DFT results

* ZnNiSnO4 (Imma): r2SCAN+U and PBEsol+U highest polar longitudinal frequency 667 cm-1
* LiBrO4·3H2O (P63mc): r2SCAN powder d 0.79 pm/V, largest d with pump and harmonic polarised alike 0.92 pm/V, Miller ratio 0.257 pm/V
* BiTeSe₃ (P2₁/m), holes: r2SCAN with spin–orbit coupling (remark: The undoped crystal's own electrons and holes change the coefficient by 10 μV/K or more up to 10²¹ per cm³ at 300 K, up to 10²¹ at 600 K and up to 10²¹ at 900 K, and the second set's often at heavier doping and lower temperature too. Those values, of which some even have their sign reversed, hang on the overlap, and on giving electrons and holes the same relaxation time. r2SCAN can close a real gap. HSE06 gives these bands no gap) Seebeck coefficient at 900 K (doping 1e+18 per cm³) -5 μV/K, Seebeck coefficient at 900 K (doping 1e+19 per cm³) -5 μV/K, Seebeck coefficient at 900 K (doping 1e+20 per cm³) -5 μV/K, Seebeck coefficient at 900 K (doping 1e+21 per cm³) -9 μV/K
* MgKP (P4/nmm): r2SCAN formation energy -0.8 eV per atom
* LaCN₂Br (P2₁/m), temp. 300 K: r2SCAN frequency below which heat is carried in 100 nm grains (50%) 72 cm-1, frequency below which heat is carried in 100 nm grains (90%) 155 cm-1
* wurtzite CdTe (P63mc): r2SCAN+rVV10 vibrational free energy (50 K) 16 meV/atom, vibrational free energy (100 K) 8 meV/atom, vibrational free energy (200 K) -25 meV/atom, vibrational free energy (298 K) -69 meV/atom, vibrational free energy (600 K) -248 meV/atom, vibrational free energy (1000 K) -546 meV/atom
* platinum(IV) sulfate (C2/m): r2SCAN+rVV10 (remark: without LO-TO splitting) highest zone-center phonon frequency 1349 cm⁻¹
* Al₂Er₃ (P4₂/mnm): r2SCAN rms displacement along one axis at 0 K (Er) 0.037 Å, rms displacement along one axis at 0 K (Al) 0.055 Å
* Al₅CuIrBa (Imm2): PBEsol with spin–orbit coupling resistivity at 300 K (a) 12 μΩ cm, resistivity at 300 K (b) 29 μΩ cm, resistivity at 300 K (c) 24 μΩ cm
* spinel MgTm₂Se₄: r2SCAN+rVV10 mean on site force constant (Tm) 133 N/m, mean on site force constant (Mg) 83 N/m, mean on site force constant (Se) 107 N/m
* Zn₂Ba (C2/c), Ba 3d XPS peak, reference: barium, in space group 229: r2SCAN binding energy from the Fermi level 779.67 eV, binding energy shift -0.83 eV, initial state part of the shift -0.95 eV, screening part of the shift 0.12 eV
* strontium disulfide (I4/mcm): r2SCAN mean phonon frequency (Sr) 117 cm-1, mean phonon frequency (S) 223 cm-1
* NiSrTeO₆ (P312), conduction electrons: r2SCAN+U with spin–orbit coupling Seebeck coefficient at 900 K (doping 1e+18 per cm³) -814 μV/K, Seebeck coefficient at 900 K (doping 1e+19 per cm³) -615 μV/K, Seebeck coefficient at 900 K (doping 1e+20 per cm³) -417 μV/K, Seebeck coefficient at 900 K (doping 1e+21 per cm³) -220 μV/K
* tristrontium aluminate (I4/mmm), conduction electrons: r2SCAN with spin–orbit coupling Seebeck coefficient at 300 K (doping 1e+18 per cm³) -452 μV/K, Seebeck coefficient at 300 K (doping 1e+19 per cm³) -261 μV/K, Seebeck coefficient at 300 K (doping 1e+20 per cm³) -122 μV/K, Seebeck coefficient at 300 K (doping 1e+21 per cm³) -41 μV/K
* ZrCuSiAs-type LaZnAsO (P4/nmm): r2SCAN volume 19 Å³ per atom
* Sr3W2O9 (R-3c), electrons: r2SCAN with spin–orbit coupling (remark: The electrons are so heavy that they may hop rather than move in bands, which the calculation assumes) Seebeck coefficient at 600 K (doping 1e+18 per cm³) -796 μV/K, Seebeck coefficient at 600 K (doping 1e+19 per cm³) -598 μV/K, Seebeck coefficient at 600 K (doping 1e+20 per cm³) -399 μV/K, Seebeck coefficient at 600 K (doping 1e+21 per cm³) -199 μV/K
* La2YSbO7 (Imma): r2SCAN rms displacement at 298 K (Sb, a) 0.055 Å, rms displacement at 298 K (Sb, b) 0.052 Å, rms displacement at 298 K (Sb, c) 0.054 Å, rms displacement at 298 K (O, a) 0.090 Å, rms displacement at 298 K (O, b) 0.080 Å, rms displacement at 298 K (O, c) 0.083 Å
* FeYO₄ (I4₁/amd), temp. 600 K: r2SCAN+U frequency below which heat is carried in 100 nm grains (50%) 86 cm-1, frequency below which heat is carried in 100 nm grains (90%) 225 cm-1
* CdCu₂GeTe₃S (Cm), conduction electrons: HSE06 with spin–orbit coupling Seebeck coefficient at 300 K (doping 1e+18 per cm³) -324 μV/K, Seebeck coefficient at 300 K (doping 1e+19 per cm³) -155 μV/K, Seebeck coefficient at 300 K (doping 1e+20 per cm³) -51 μV/K
* MnV2O5 (Cmcm): r2SCAN+U formation energy -2.4 eV per atom
* Pd₂YGe₂ (I4/mmm): r2SCAN highest phonon frequency 272 cm-1, mean phonon frequency 139 cm-1, Debye temperature of the mean phonon frequency 267 K, widest phonon gap 34 cm-1, zero point energy 25.9 meV/atom, isochoric specific heat at 298 K 0.267 J/(g K)
* Mn₃O₂F₄ (P4₂/mnm): HSE06 electronic permittivity 3.24, refractive index 1.80, birefringence 0.171, reflectance below the gap 0.082, electronic polarisability 10.9 Å³ per formula unit
* Li7NbO6 (R3), electrons: HSE06 with spin–orbit coupling highest power factor over relaxation time (300 K) 20 ×10¹⁰ W/(m K² s), highest power factor over relaxation time (600 K) 25 ×10¹⁰ W/(m K² s), highest power factor over relaxation time (900 K) 25 ×10¹⁰ W/(m K² s)
* hafnium carbodiimide (Pbcn): HSE06 electronic permittivity 3.86, refractive index 1.96, birefringence 0.545, reflectance below the gap 0.106, electronic polarisability 13.2 Å³ per formula unit